Calculated properties

We ran PW91 on the (100) surface of orthorhombic Ga3NAs2 in Imm2 (film thickness 5.6 Å) and found that its ionization energy is 5.11 eV.

When a sheet of HfZrS4 is calculated with HSE06@PBE, the ionization energy is 6.89 eV.

When a film with its surfaces parallel to the (110) planes of cadmium oxide (~14 Å thick) is calculated with PBE+D2, the ionization energy is 5.65 eV.

We ran LDA on a 2D sheet of orthorhombic SnGeSe2 in Pmc2_1 (thickness of 3 layers) (remark: doubtful) and found that its ionization energy is 5.05 eV.